DFT results

When TlZnCrCl6 [P312, no. 149] is calculated with r2SCAN+U+rVV10, the mean Bader basin volume V_Bader of Tl is 32.9 Å^3, the mean Bader basin volume V_Bader of Zn is 10.2 Å^3, the mean Bader basin volume V_Bader of Cr is 9.1 Å^3 and the mean Bader basin volume V_Bader of Cl is 29.0 Å^3.
We ran r2SCAN meta-GGA on Mg2PdAg [Fm-3m, no. 225] and found that its stiffness coefficient c11 is 107 GPa, its stiffness coefficient c12 is 76.4 GPa and its stiffness coefficient c44 is 55.2 GPa.
When AgAl3As2Te2 [P-4m2] is calculated with r2SCAN+rVV10, the dE_g/dP is -35.7 meV/GPa, the calculated slope of E_g versus the natural logarithm of volume is 2.22 eV, the calculated volume deformation potential of the minimum direct band gap is 1.90 eV and the bulk modulus (K) is 62.2 GPa.
When Li2AgNp3S8 [R3m] is calculated with r2SCAN meta-GGA, the formation energy from the elements is -1.50 eV per atom.
We ran r2SCAN meta-GGA on PdCuAu2 [P4/mmm, no. 123] and found that its first-neighbor distance r(Cu–Au) is 2.79 Å and its first-neighbor distance r(Pd–Au) is 2.79 Å.
When K2Mn(SO4)F3 [Pbcn] is calculated with r2SCAN+U, the magnitude of C_Q(Mn) is 46.2 MHz, the position of the highest-frequency peak in the manganese NQR spectrum is 12.7 MHz, the principal EFG component V_zz at the S site is -3.17 ×10²¹ V/m², the quadrupole asymmetry parameter for sulfur is 1, the magnitude of C_Q(S) is 5.32 MHz and the position of the highest-frequency peak in the sulfur NQR spectrum is 3.07 MHz.
When KAgAl2Br8 [P-3, no. 147] is calculated with r2SCAN+rVV10, the principal EFG component V_zz at the Al site is -0.071 ×10²¹ V/m², the quadrupole asymmetry parameter for aluminum is 0.00, the magnitude of C_Q(Al) is 0.253 MHz and the position of the highest-frequency peak in the aluminum NQR spectrum is 0.076 MHz.
When AgAu6In2 [P42/mnm, no. 136] is calculated with r2SCAN meta-GGA, the calculated energy gap including spin-orbit interaction is 0.00 eV.